With DFT (LDA), we obtain for Hf5 N8 Zr3 (No. 10) (remark: doubtful: it includes the strain energy of another functional's geometry) an energy of formation of -2.16 eV/atom.

Calculations on Au1 In5 Pd6 (No. 71) with vdW-DF2 (remark: doubtful: it includes the strain energy of another functional's geometry) yield an energy of formation of -0.20 eV/atom.

With DFT-PBEsol, we obtain for O8 Ta1 Ti1 Zr2 (No. 21) an energy of formation of -3.21 eV/atom.

With PET-OMAD-S+D3(BJ) (machine-learned potential), we obtain for Hf7 N16 Ti5 (No. 6) an energy of formation of -1.75 eV/atom.